*Al(CH₃CH(CH₂)CH₃)3Cl → *Al(CH₃CH(CH₂)CH₃)2Cl + *CH₃CH(CH₂)CH₃ on Al₃Ti(110) (Al-terminated); r2SCAN+rVV10//rev-vdW-DF2 (remark: this method puts whole depositions too far uphill); energy change of the surface reaction, each species adsorbed on its own: -0.45 eV
wurtzite ZnO, 180° DW, (213̄0) wall plane, V_O at the wall, an IDB* broken by a kink at every 2.5 cells, which steps forward by shifting these kinks along, carrying one defect of charge 0 on every 89 Å² of wall; r2SCAN+rVV10 (remark: not checked against measurements); barrier to the wall stepping through the defect in the more favourable direction: 0.318 eV; energy barrier for the DW to step through the point defect, hard direction of motion: 0.318 eV; ΔE_barrier for the DW to pass the defect, overall, easier direction: 0.594 eV; maximum cumulative energy rise as the domain wall passes the defect, harder direction: 0.594 eV; total barrier to moving the same area of domain wall with no defect present: 0.491 eV
gas-phase reaction CH3CH2CH2N(CH3)CH3 → CH3CH2CH2 + N(CH3)2; a collision-limit estimate on r2SCAN-D4//PBE0-D3(BJ) with Lindemann falloff (remark: not checked against measurements); log10 of the upper-bound first-order rate constant (s⁻¹) at 300 °C under 100 Pa of N₂: -5.3
the gas-phase dissociative electron attachment e⁻ + BH(OH)2 → BH(OH) + OH⁻; PBE0-D3(BJ)//ωB97X-D3(BJ) (remark: not checked against measurements); thermochemical threshold E_th(0 K): 4.63 eV
wurtzite GaN (space group P63mc), interstitial H next to interstitial N, charge +1, spin 1/2, about C1 symmetry, nucleus: N with 1 H at 1.03 Å, 1 N at 1.34 Å and 2 Ga at 1.97 to 1.99 Å, part of the defect, 1.34 Å from the atom with the most spin; r2SCAN on HSE06 geometries (remark: in a test radical the isotropic part was over 25% off the all-electron value); isotropic ¹⁴N hfcc: 9.88 MHz; nitrogen-14 anisotropic hyperfine parameter (A∥ − a)/2: 11.1 MHz
c-boron nitride, boron–nitrogen divacancy, charge -1, spin 1/2, about Cs symmetry, nucleus: B with 4 N at 1.51 to 1.59 Å, 1.51 Å from the atom with the most spin; DD-PBE0 on HSE06 geometries; isotropic ¹¹B hyperfine coupling constant: -17.8 MHz; dipolar hyperfine coupling T of ¹¹B (A∥ = a_iso + 2T): 2.59 MHz; ¹¹B nuclear quadrupole coupling eQV_zz/h: 0.48 MHz; atomic spin population (Voronoi partitioning): -0.007 electrons
dried amorphous SiO2, with strained, exposed Si and 1.4 free OH per nm², reaction PH2(tBu) → C4H10P* + H* (by P-H scission, with the H going to the surface's O, opening one of the surface's Si-O bonds; PH2(tBu) = (tert-butyl)phosphine), 1.45 nm² cell; HSE06-D3(BJ)//r2SCAN+rVV10 (remark: r2SCAN+rVV10 missed its lab check on barriers; one patch of a glass that a learned potential made; the slab has a lower form); activation energy from the adsorbed state: 0.98 eV; transition-state energy referenced to the reactants at infinite separation: -0.39 eV
decomposition of chemisorbed or physisorbed CH₃OH to surface-bound CH₂OH and H on Co/Si-terminated CoSi₂(110); harmonic transition-state theory on RPBE//rev-vdW-DF2; log10 of the rate constant of the forward reaction in s⁻¹ at 200 °C: -1.5; log10 of the rate constant of the forward reaction in s⁻¹ at 300 °C: 0.8; log10 of the rate constant of the forward reaction in s⁻¹ at 400 °C: 2.5; log10(k_rev/s⁻¹) at 300 °C, per site at unit coverages: 4.0; log10 of the reactive sticking probability at 300 °C: -14.3
perovskite phase of GdScO₃, (001) film, +2% epitaxial strain, P21/m structure; DFT (PBEsol) (remark: not checked against measurements); strain energy referenced to the fully relaxed, stress-free cell: 40.3 meV per formula unit; mean in-plane stress σ_∥ (tension positive): 5.3 GPa
the gas-phase dissociative electron attachment e⁻ + GeH2FCl → GeHFCl + H⁻; CCSD(T)//ωB97X-D3(BJ) (remark: not checked against measurements); thermochemical threshold E_th(0 K): 2.83 eV
amorphous InGaZnO₄, Ga atom (bonded to 4 O at 1.81 to 1.91 Å), pristine, quenched model 4; HSE06 on r2SCAN geometries (remark: such values missed their lab check; a learned potential made the glass); nuclear quadrupole coupling constant C_Q of ⁷¹Ga: -13.3 MHz
the aqueous cleavage of the Ge-O bond of GeCl3-OGeH3 (a cluster model of GeO2) by HF with H3O⁺, 3 further explicit waters, etchant at 1 mol/L, its parts already together, associative path; PBE0-D3(BJ)/SMD//B3LYP-D4 (remark: this method missed its lab check); ΔG(TS4) vs. separated reactants (Ge-O breaks, H transfer, 25 °C): 54.4 kJ/mol; Gibbs free energy of the product complex relative to the separated reactants at 25 °C: 38.4 kJ/mol